Relaxed structures from a DFT study of these cases:
- a Si vacancy with added 2 H near the interface of SiO2 on Si(001) (model 2)
- a Si vacancy near the interface of SiO2 on Si(001) (model 2)

They can include metastable forms and reference structures, such as a clean host or a free molecule. Learned potentials proposed many of the starting structures, and made any amorphous part.

A periodic cell (H8O84Si166, charge -2), relaxed in r2SCAN:
258
Lattice="12.1738 0 0 0 12.1738 0 0.0833 -0.0539 29.9199" pbc="T T T"
H 12.102 8.18 0.049
Si 9.055 6.941 0.204
Si 7.016 10.744 0.55
Si 4.104 5.251 0.676
O 7.845 7.932 0.661
Si 0.928 0.406 0.826
O 8.591 5.561 0.91
H 3.521 1.241 1.096
Si 10.053 3.008 1.098
O 3.873 6.805 1.059
Si 11.152 7.75 1.092
O 2.038 11.415 1.136
Si 4.909 1.762 1.221
Si 0.018 4.091 1.229
Si 10.901 11.641 1.26
O 2.99 9.102 1.875
Si 7.315 8.835 1.952
Si 6.138 0.053 2.223
Si 8.73 4.593 2.234
Si 1.134 2.329 2.306
Si 4.736 3.76 2.375
Si 3.543 7.655 2.42
Si 9.915 1.149 2.486
Si 12.054 6.068 2.465
Si 10.986 9.652 2.466
Si 2.508 10.562 2.456
Si 6.741 4.273 3.538
Si 5.587 7.999 3.515
Si 7.926 0.656 3.644
Si 9.028 9.184 3.629
Si 4.341 11.497 3.623
Si 2.959 2.999 3.689
Si 1.798 6.676 3.707
Si 10.269 5.461 3.819
Si 0.633 10.217 3.83
Si 11.643 1.809 3.882
Si 6.131 6.124 4.903
Si 3.678 1.161 4.99
Si 7.31 2.478 4.994
Si 4.937 9.714 5.021
Si 8.491 10.991 5.029
Si 2.394 4.836 5.054
Si 9.648 7.347 5.056
Si 0.049 12.101 5.139
Si 10.969 3.658 5.159
Si 1.221 8.427 5.176
Si 4.293 5.474 6.317
Si 1.894 0.554 6.434
Si 5.493 1.823 6.364
Si 9.115 3.033 6.433
Si 7.864 6.697 6.413
Si 3.105 9.087 6.414
Si 6.704 10.352 6.415
Si 10.337 11.534 6.421
Si 0.62 4.265 6.49
Si 11.51 7.878 6.453
Si 4.886 3.655 7.73
Si 6.101 0.006 7.755
Si 9.749 1.199 7.774
Si 1.256 2.397 7.783
Si 8.513 4.87 7.781
Si 12.158 6.079 7.834
Si 3.682 7.262 7.758
Si 7.287 8.525 7.778
Si 10.945 9.721 7.795
Si 2.485 10.909 7.793
Si 7.933 0.579 9.12
Si 11.593 1.784 9.139
Si 3.073 3.034 9.135
Si 6.695 4.249 9.137
Si 1.845 6.697 9.146
Si 5.471 7.906 9.139
Si 9.121 9.101 9.137
Si 0.626 10.308 9.134
Si 4.298 11.562 9.138
Si 10.336 5.452 9.17
Si 3.674 1.199 10.512
Si 7.3 2.387 10.475
Si 10.971 3.608 10.502
Si 2.461 4.862 10.495
Si 6.106 6.094 10.493
Si 9.769 7.306 10.514
Si 1.231 8.512 10.534
Si 4.866 9.735 10.504
Si 8.542 10.937 10.489
Si 0.031 12.122 10.514
Si 9.126 2.966 11.826
Si 0.625 4.263 11.845
Si 7.931 6.727 11.848
Si 6.71 10.354 11.83
Si 1.862 0.541 11.89
Si 5.495 1.802 11.886
Si 4.288 5.484 11.854
Si 11.592 7.87 11.919
Si 3.052 9.131 11.895
Si 10.381 11.479 11.874
Si 8.512 4.834 13.107
Si 9.725 1.123 13.199
Si 1.257 2.421 13.156
Si 4.932 3.666 13.215
Si 3.71 7.32 13.205
Si 7.386 8.603 13.211
Si 6.043 12.11 13.246
Si 0.103 6.074 13.269
Si 11.018 9.699 13.325
Si 2.436 10.904 13.349
Si 10.297 5.459 14.446
Si 11.588 1.802 14.464
Si 3.126 2.909 14.495
Si 5.575 7.932 14.502
Si 7.882 0.501 14.574
Si 6.753 4.31 14.57
Si 2.027 6.562 14.638
Si 9.17 9.158 14.692
Si 4.294 11.428 14.725
Si 0.621 10.303 14.787
H 2.801 3.988 15.457
Si 7.339 2.408 15.815
Si 10.801 3.577 15.761
Si 3.668 1.16 15.941
H 1.327 4.952 15.94
Si 6.384 6.246 15.889
Si 9.445 7.128 15.878
Si 12.134 0.126 16.004
Si 1.224 8.31 15.976
Si 4.9 9.541 16.091
Si 8.503 10.977 16.139
O 7.936 6.678 16.482
Si 4.154 6.127 16.727
Si 0.343 4.487 16.972
Si 11.504 7.328 17.119
Si 10.088 0.272 17.241
Si 5.513 1.964 17.156
Si 9.243 2.555 17.166
Si 1.77 0.913 17.308
Si 3.257 8.244 17.278
Si 6.758 9.994 17.526
O 11.977 5.865 17.709
O 5.239 3.377 17.907
O 5.984 0.924 18.319
H 2.099 12.012 18.278
Si 1.424 3.034 18.409
Si 4.193 4.508 18.421
O 11.365 8.225 18.473
O 9.062 3.355 18.623
O 2.84 3.702 18.858
O 3.035 8.584 18.893
Si 6.021 11.642 19.008
O 9.839 10.2 19.237
Si 7.325 8.438 19.328
O 8.868 7.843 19.378
Si 10.468 11.68 19.408
O 6.288 7.194 19.517
Si 10.25 8.678 19.521
O 4.537 11.362 19.626
O 0.527 2.929 19.771
O 4.818 5.033 19.839
O 12.042 11.668 19.869
Si 8.891 3.215 20.222
O 7.059 11.721 20.264
Si 2.949 8.347 20.482
O 7.883 2.001 20.554
Si 5.347 6.369 20.551
H 7.17 9.254 20.556
O 9.651 0.118 20.678
O 2.324 0.029 20.804
O 10.329 2.916 20.895
O 1.447 7.921 20.924
Si 8.112 0.481 21.04
O 8.245 4.505 20.971
O 4.064 7.274 20.986
O 10.977 8.665 20.961
Si 3.653 11.272 20.965
Si 11.909 2.763 21.153
O 3.237 9.743 21.243
Si 0.745 12.109 21.166
Si 12.202 7.913 21.694
O 0.16 1.322 21.752
O 11.72 6.375 21.78
O 6.212 5.903 21.861
O 4.548 11.739 22.226
O 0.121 3.851 22.275
Si 7.296 4.767 22.268
O 0.649 10.999 22.315
H 7.924 0.337 22.488
O 6.584 3.377 22.744
Si 11.986 5.283 22.922
O 0.116 8.626 23.163
O 8.18 5.238 23.56
Si 12.211 10.198 23.554
O 1.109 5.785 23.728
Si 4.575 0.011 23.768
O 4.932 1.579 23.78
O 10.694 10.729 23.785
O 10.762 5.297 23.965
Si 6.096 2.635 24.096
O 3.118 11.905 24.417
Si 9.373 4.797 24.573
O 5.686 11.401 24.63
O 9.497 3.181 24.691
O 8.186 10.642 24.77
O 7.298 1.84 24.858
O 0.94 10.478 24.881
O 3.21 5.207 25.005
O 5.572 6.367 24.952
O 6.298 8.884 24.954
Si 9.709 11.095 25.015
O 5.482 3.758 25.072
O 9.65 0.54 25.208
Si 1.626 5.402 25.19
Si 8.817 1.917 25.431
Si 6.706 10.396 25.35
Si 4.719 5.101 25.491
Si 2.363 10.97 25.489
O 0.947 3.979 25.619
Si 6.021 7.607 25.884
O 3.293 9.703 25.883
O 9.168 5.463 26.042
O 1.272 6.626 26.197
O 10.286 10.187 26.222
O 2.903 2.461 26.535
O 7.356 7.247 26.72
O 0.441 1.557 26.822
Si 1.369 2.911 26.771
O 4.836 7.912 26.94
O 2.134 11.753 26.883
O 8.797 2.237 27.012
O 6.657 10.537 26.981
O 4.705 5.16 27.108
H 3.614 2.63 27.164
Si 8.256 6.02 27.261
Si 3.712 9.005 27.292
O 11.999 8.504 27.487
Si 1.074 7.432 27.592
Si 11.107 9.877 27.569
Si 0.889 0.23 27.677
O 7.281 4.807 27.737
O 11.989 11.21 27.845
O 2.405 8.304 27.937
O 5.404 2.915 28.07
Si 5.747 4.506 28.144
O 1.155 3.687 28.153
O 5.499 0.297 28.259
O 4.4 10.066 28.316
Si 5.825 10.87 28.366
O 9.263 0.151 28.492
Si 8.876 1.725 28.53
O 9.132 6.582 28.508
O 0.901 6.272 28.725
O 9.984 9.788 28.756
Si 5.852 1.679 29.041
O 1.264 0.738 29.168
O 7.448 1.845 29.269
Si 1.301 4.786 29.311
O 9.88 2.643 29.399
O 5.479 5.126 29.6
Si 9.377 11.096 29.59
O 2.874 4.74 29.754

A periodic cell (H8O84Si166, charge -1, net moment 1 μB), relaxed in r2SCAN:
258
Lattice="12.1738 0 0 0 12.1738 0 0.0833 -0.0539 29.9199" pbc="T T T"
H 12.089 8.138 0.058
Si 9.04 6.909 0.211
Si 7.022 10.716 0.561
Si 4.103 5.215 0.657
O 7.831 7.902 0.664
Si 0.914 0.39 0.85
O 8.568 5.53 0.918
H 3.504 1.204 1.1
Si 10.053 2.985 1.109
O 3.854 6.765 1.053
Si 11.135 7.718 1.1
O 2.024 11.394 1.143
Si 4.891 1.726 1.218
Si 0.017 4.068 1.227
Si 10.894 11.618 1.281
O 2.969 9.068 1.874
Si 7.301 8.805 1.954
Si 6.126 0.022 2.227
Si 8.714 4.56 2.24
Si 1.116 2.309 2.327
Si 4.721 3.727 2.368
Si 3.525 7.619 2.412
Si 9.9 1.126 2.499
Si 12.036 6.037 2.473
Si 10.969 9.621 2.474
Si 2.493 10.53 2.456
Si 6.719 4.232 3.544
Si 5.569 7.966 3.51
Si 9.009 9.15 3.635
Si 4.329 11.464 3.625
Si 7.908 0.628 3.653
Si 2.948 2.973 3.693
Si 1.782 6.645 3.707
Si 10.247 5.429 3.825
Si 0.617 10.188 3.834
Si 11.622 1.785 3.9
Si 6.101 6.088 4.897
Si 3.658 1.129 4.99
Si 7.276 2.439 5.009
Si 4.918 9.676 5.022
Si 8.471 10.957 5.033
Si 2.371 4.807 5.059
Si 9.62 7.313 5.058
Si 0.029 12.071 5.146
Si 10.935 3.63 5.176
Si 1.201 8.396 5.176
Si 4.266 5.444 6.321
Si 1.874 0.528 6.437
Si 5.458 1.78 6.385
Si 9.076 3.003 6.448
Si 7.829 6.663 6.411
Si 11.483 7.845 6.446
Si 3.081 9.059 6.414
Si 6.681 10.318 6.42
Si 10.316 11.502 6.425
Si 0.593 4.237 6.496
Si 4.849 3.623 7.737
Si 9.709 1.162 7.778
Si 1.224 2.366 7.785
Si 8.462 4.842 7.792
Si 12.123 6.053 7.834
Si 3.649 7.232 7.759
Si 7.25 8.485 7.785
Si 10.92 9.681 7.794
Si 2.462 10.88 7.792
Si 6.06 12.122 7.78
Si 7.892 0.544 9.128
Si 11.556 1.751 9.132
Si 3.04 2.996 9.138
Si 1.813 6.673 9.143
Si 9.087 9.073 9.133
Si 0.605 10.279 9.125
Si 6.641 4.224 9.158
Si 10.294 5.428 9.167
Si 5.428 7.876 9.152
Si 4.258 11.492 9.178
Si 3.65 1.159 10.51
Si 7.254 2.356 10.479
Si 10.92 3.576 10.487
Si 2.417 4.834 10.485
Si 6.037 6.074 10.518
Si 9.706 7.278 10.514
Si 1.208 8.487 10.537
Si 8.499 10.899 10.494
Si 12.168 12.086 10.496
Si 4.806 9.655 10.573
Si 9.08 2.941 11.82
Si 0.581 4.225 11.819
Si 6.667 10.325 11.846
Si 1.835 0.484 11.856
Si 5.458 1.767 11.899
Si 4.214 5.448 11.889
Si 7.87 6.707 11.858
Si 11.531 7.909 11.875
Si 10.341 11.468 11.861
Si 2.981 9.026 12.005
Si 1.224 2.36 13.094
Si 8.429 4.801 13.097
Si 9.684 1.103 13.186
Si 4.882 3.639 13.226
Si 12.093 6.052 13.171
Si 7.315 8.572 13.23
Si 10.97 9.705 13.323
Si 6.024 12.089 13.265
Si 3.546 7.146 13.39
Si 2.409 10.884 13.364
Si 11.568 1.779 14.403
Si 10.209 5.428 14.421
Si 3.065 2.857 14.459
Si 5.501 7.899 14.545
Si 7.864 0.494 14.588
Si 6.713 4.269 14.59
Si 1.594 6.509 14.745
Si 9.124 9.176 14.692
Si 4.271 11.434 14.738
Si 0.582 10.329 14.787
H 2.581 3.92 15.401
Si 11.047 3.647 15.686
Si 7.445 2.424 15.839
Si 9.454 7.147 15.848
H 3.845 5.491 15.88
Si 6.461 6.24 15.898
Si 12.155 0.162 15.986
Si 3.723 1.192 15.952
Si 1.108 8.394 16.11
Si 4.887 9.564 16.111
Si 8.526 11.001 16.161
Si 0.797 4.807 16.472
O 7.961 6.696 16.495
Si 9.421 2.666 17.128
Si 4.415 6.173 17.084
Si 10.132 0.342 17.231
Si 5.607 1.967 17.187
Si 11.425 7.304 17.227
Si 1.781 1.043 17.258
Si 3.242 8.273 17.305
O 12.136 5.855 17.456
Si 6.774 9.984 17.531
O 5.341 3.357 17.991
Si 1.523 3.268 18.143
O 5.974 0.892 18.346
H 2.082 0.103 18.364
O 9.098 3.456 18.56
Si 4.326 4.441 18.624
O 11.067 7.69 18.762
O 2.909 3.701 18.901
O 3.08 8.55 18.925
O 10.21 10.15 18.911
Si 6.065 11.608 19.022
O 0.37 3.351 19.314
Si 10.622 11.665 19.334
O 6.298 7.104 19.517
Si 7.143 8.514 19.457
Si 10.232 8.723 19.648
O 4.617 11.253 19.665
O 8.71 8.213 19.831
O 12.173 11.735 19.847
O 4.916 4.91 20.058
Si 8.957 3.225 20.157
O 7.144 11.681 20.239
O 8.028 1.938 20.434
Si 2.977 8.303 20.519
H 6.577 9.285 20.587
O 9.73 12.102 20.626
Si 5.41 6.328 20.651
O 2.459 0.003 20.79
O 10.414 2.912 20.771
Si 12.018 3.04 20.811
O 1.461 7.875 20.905
Si 8.23 0.433 20.985
O 8.291 4.473 20.956
O 4.095 7.222 21.006
O 11.087 8.95 20.996
Si 3.733 11.204 21.008
Si 0.878 0.129 21.094
O 0.509 1.673 21.343
O 3.243 9.694 21.284
Si 0.084 8.108 21.733
O 0.19 4.173 21.897
O 6.334 5.945 21.932
O 11.588 6.668 21.965
Si 7.385 4.752 22.285
O 4.624 11.633 22.277
H 8.049 0.356 22.438
O 0.612 11.462 22.43
O 6.654 3.365 22.722
Si 12.007 5.406 22.862
O 0.362 8.925 23.104
O 8.279 5.201 23.565
Si 0.105 10.457 23.567
O 4.999 1.561 23.704
O 1.147 5.809 23.692
Si 4.644 -0.004 23.793
O 10.711 10.783 23.803
O 10.851 5.164 23.947
Si 6.136 2.627 24.071
O 3.192 11.955 24.467
Si 9.451 4.751 24.597
O 5.744 11.416 24.688
O 9.54 3.142 24.751
O 8.221 10.606 24.781
O 7.321 1.835 24.852
O 5.594 6.346 24.933
O 6.315 8.874 24.943
O 0.957 10.682 24.932
O 5.486 3.745 25.024
O 3.224 5.215 24.989
Si 9.731 11.085 25.049
Si 1.638 5.395 25.162
O 9.65 0.52 25.282
Si 6.746 10.37 25.374
Si 8.819 1.896 25.476
Si 4.733 5.084 25.472
Si 2.414 11.048 25.546
O 0.963 3.963 25.57
Si 6.041 7.587 25.864
O 3.282 9.726 25.896
O 9.232 5.457 26.046
O 1.265 6.598 26.19
O 10.322 10.161 26.232
O 2.926 2.519 26.509
Si 1.376 2.914 26.745
O 7.379 7.222 26.695
O 0.469 1.546 26.815
O 4.845 7.898 26.905
O 6.7 10.487 27.005
O 2.216 11.803 26.961
O 8.749 2.222 27.052
O 4.732 5.129 27.089
H 3.607 2.575 27.187
Si 8.283 6.002 27.25
Si 3.726 8.99 27.282
O 12.027 8.487 27.496
Si 1.093 7.408 27.588
Si 11.144 9.863 27.58
Si 0.914 0.238 27.701
O 7.303 4.788 27.718
O 12.037 11.193 27.844
O 2.43 8.27 27.924
O 5.443 2.884 28.067
O 1.126 3.694 28.12
Si 5.77 4.48 28.13
O 5.531 0.266 28.256
O 4.426 10.033 28.317
Si 5.849 10.836 28.375
O 9.27 0.127 28.504
O 9.134 6.562 28.514
Si 8.869 1.697 28.561
O 0.92 6.261 28.734
O 10.019 9.775 28.766
Si 5.863 1.648 29.049
O 1.236 0.759 29.201
O 7.453 1.806 29.327
Si 1.303 4.764 29.299
O 9.885 2.617 29.412
O 5.483 5.099 29.587
Si 9.388 11.07 29.599
O 2.879 4.69 29.733

A periodic cell (H8O84Si166, charge +2), relaxed in r2SCAN:
258
Lattice="12.1738 0 0 0 12.1738 0 0.0833 -0.0539 29.9199" pbc="T T T"
H 12.132 8.166 0.069
Si 9.056 6.919 0.188
Si 7.031 10.729 0.551
Si 4.123 5.237 0.654
O 7.853 7.913 0.662
Si 0.933 0.393 0.839
O 8.598 5.554 0.934
H 3.526 1.21 1.148
Si 10.065 2.987 1.099
O 3.907 6.789 1.062
Si 11.156 7.728 1.082
Si 4.912 1.74 1.222
Si 0.03 4.069 1.213
O 2.048 11.408 1.157
Si 10.909 11.624 1.273
Si 7.323 8.818 1.941
O 2.996 9.079 1.899
Si 6.152 0.035 2.22
Si 8.735 4.567 2.232
Si 1.134 2.316 2.316
Si 4.745 3.743 2.365
Si 3.555 7.627 2.415
Si 9.925 1.129 2.5
Si 12.053 6.041 2.459
Si 10.993 9.625 2.467
Si 2.519 10.543 2.461
Si 6.742 4.239 3.544
Si 5.6 7.972 3.516
Si 9.038 9.155 3.63
Si 4.365 11.47 3.626
Si 7.934 0.631 3.651
Si 2.968 2.983 3.682
Si 1.801 6.646 3.695
Si 10.277 5.427 3.825
Si 0.638 10.193 3.832
Si 11.65 1.787 3.895
Si 6.137 6.094 4.905
Si 3.685 1.137 4.983
Si 7.31 2.443 5.007
Si 4.956 9.683 5.027
Si 8.501 10.96 5.032
Si 2.398 4.813 5.052
Si 9.644 7.314 5.053
Si 0.055 12.074 5.143
Si 10.969 3.628 5.175
Si 1.233 8.397 5.166
Si 4.299 5.445 6.313
Si 1.907 0.528 6.429
Si 5.491 1.785 6.371
Si 9.108 3.001 6.449
Si 7.862 6.665 6.42
Si 11.512 7.848 6.431
Si 3.117 9.057 6.405
Si 6.723 10.315 6.428
Si 10.344 11.505 6.423
Si 0.625 4.241 6.489
Si 4.891 3.624 7.725
Si 9.739 1.159 7.786
Si 1.261 2.37 7.774
Si 8.498 4.84 7.793
Si 12.154 6.055 7.824
Si 3.693 7.235 7.751
Si 7.297 8.483 7.8
Si 10.951 9.68 7.787
Si 2.499 10.876 7.783
Si 6.096 12.131 7.764
Si 7.914 0.542 9.136
Si 11.599 1.75 9.124
Si 3.085 2.992 9.12
Si 1.85 6.671 9.125
Si 0.638 10.276 9.113
Si 6.679 4.217 9.158
Si 10.332 5.426 9.166
Si 5.469 7.871 9.157
Si 9.139 9.07 9.155
Si 4.3 11.498 9.16
Si 3.68 1.152 10.494
Si 7.281 2.353 10.493
Si 10.97 3.578 10.48
Si 2.471 4.833 10.458
Si 6.089 6.069 10.523
Si 9.769 7.264 10.534
Si 1.25 8.481 10.52
Si 8.525 10.893 10.507
Si 12.2 12.083 10.483
Si 4.864 9.67 10.559
Si 1.869 0.473 11.837
Si 9.134 2.921 11.811
Si 0.656 4.204 11.796
Si 10.368 11.488 11.846
Si 5.477 1.736 11.901
Si 4.259 5.439 11.879
Si 7.923 6.704 11.87
Si 11.606 7.899 11.902
Si 6.699 10.309 11.882
Si 3.025 9.077 11.956
Si 1.257 2.339 13.078
Si 8.541 4.804 13.084
Si 9.721 1.11 13.208
Si 4.88 3.611 13.217
Si 0.054 6.005 13.191
Si 3.652 7.215 13.313
Si 7.385 8.546 13.283
Si 10.976 9.721 13.29
Si 6.044 12.071 13.296
Si 2.423 10.885 13.359
Si 11.618 1.791 14.419
Si 10.338 5.426 14.42
Si 3.071 2.811 14.473
Si 6.789 4.112 14.512
Si 7.898 0.483 14.602
Si 5.508 7.934 14.605
Si 1.735 6.755 14.687
Si 9.182 9.199 14.731
Si 0.54 10.388 14.738
Si 4.277 11.378 14.751
H 2.546 3.853 15.426
Si 6.716 6.183 15.523
Si 11.125 3.658 15.712
H 4.223 5.593 15.809
Si 9.603 7.153 15.819
Si 7.503 2.387 15.899
Si 12.139 0.157 15.993
Si 3.721 1.133 15.957
Si 1.01 8.514 16.107
Si 4.863 9.526 16.201
Si 8.525 11.011 16.196
O 8.065 6.616 16.321
Si 0.853 4.655 16.787
Si 3.17 5.914 16.83
Si 5.561 2.035 17.164
Si 9.496 2.673 17.182
Si 10.142 0.334 17.267
Si 1.803 0.853 17.297
Si 11.463 7.277 17.28
Si 3.052 8.292 17.304
O 0.062 5.861 17.569
Si 6.734 10.091 17.587
O 5.185 3.546 17.684
H 2.114 11.978 18.296
O 5.881 1.087 18.441
Si 1.49 2.962 18.372
Si 4.072 4.402 18.494
O 9.217 3.472 18.6
O 11.068 7.699 18.779
O 3.002 8.519 18.916
O 10.239 10.15 18.923
O 2.918 3.398 19.033
Si 5.99 11.757 19.045
Si 10.609 11.665 19.378
O 0.344 3.056 19.511
O 6.233 7.226 19.471
Si 7.119 8.603 19.504
O 4.54 11.355 19.637
O 4.779 5.098 19.744
Si 10.216 8.726 19.672
O 8.685 8.229 19.777
O 12.153 11.79 19.874
Si 8.956 3.24 20.196
O 7.075 11.746 20.247
O 8.011 1.951 20.366
Si 5.33 6.389 20.549
Si 2.914 8.342 20.535
O 9.671 12.089 20.63
H 6.613 9.354 20.669
O 2.409 0.082 20.824
O 10.351 2.905 20.924
O 8.239 4.489 20.924
O 1.408 7.935 20.937
Si 8.188 0.472 20.994
Si 11.953 2.908 21.035
O 4.04 7.266 20.999
O 11.025 8.917 21.042
Si 3.689 11.275 21.011
Si 0.834 0.065 21.194
O 3.211 9.755 21.226
O 0.345 1.532 21.642
O 6.21 5.864 21.802
Si 12.195 8.059 21.777
O 11.588 6.577 21.874
O 0.207 4.095 22.01
Si 7.309 4.741 22.249
O 4.611 11.665 22.261
H 8.01 0.43 22.445
O 0.655 11.204 22.387
O 6.616 3.339 22.693
Si 11.973 5.386 22.885
O 0.225 8.787 23.206
O 8.191 5.232 23.519
Si 0.066 10.351 23.615
O 4.944 1.572 23.716
O 1.087 5.852 23.716
Si 4.612 0.002 23.796
O 10.7 10.803 23.807
O 10.767 5.195 23.913
Si 6.095 2.629 24.067
O 3.152 11.919 24.435
Si 9.368 4.78 24.561
O 9.459 3.17 24.71
O 5.721 11.427 24.68
O 8.201 10.621 24.78
O 7.273 1.835 24.855
O 5.574 6.367 24.937
O 5.466 3.775 24.995
O 3.199 5.239 24.965
O 6.286 8.89 24.952
O 0.94 10.616 24.952
Si 9.709 11.109 25.051
Si 1.616 5.423 25.171
O 9.621 0.546 25.259
Si 6.725 10.385 25.373
Si 8.779 1.916 25.46
Si 4.704 5.104 25.46
Si 2.397 11.027 25.546
O 0.934 3.993 25.575
Si 6.016 7.604 25.876
O 3.282 9.726 25.917
O 9.173 5.486 26.008
O 1.267 6.623 26.204
O 10.308 10.193 26.237
O 2.914 2.528 26.433
Si 1.374 2.926 26.725
O 7.353 7.251 26.714
O 0.454 1.568 26.827
O 4.825 7.897 26.928
O 2.199 11.817 26.94
O 8.741 2.241 27.04
O 6.683 10.51 27.006
H 3.595 2.523 27.114
O 4.7 5.127 27.079
Si 8.254 6.019 27.237
Si 3.713 8.992 27.306
O 12.013 8.501 27.503
Si 1.082 7.427 27.599
Si 11.137 9.88 27.577
Si 0.906 0.252 27.694
O 7.282 4.797 27.701
O 12.029 11.21 27.856
O 2.413 8.288 27.957
O 5.431 2.886 28.058
O 1.188 3.697 28.118
Si 5.752 4.484 28.108
O 5.509 0.272 28.277
O 4.418 10.035 28.342
Si 5.833 10.844 28.373
O 9.277 0.146 28.504
Si 8.865 1.714 28.547
O 9.127 6.556 28.503
O 0.904 6.268 28.74
O 10.016 9.786 28.771
Si 5.861 1.66 29.039
O 1.253 0.762 29.198
O 7.451 1.809 29.321
Si 1.315 4.777 29.288
O 9.877 2.63 29.413
O 5.486 5.098 29.575
Si 9.393 11.086 29.588
O 2.873 4.723 29.779
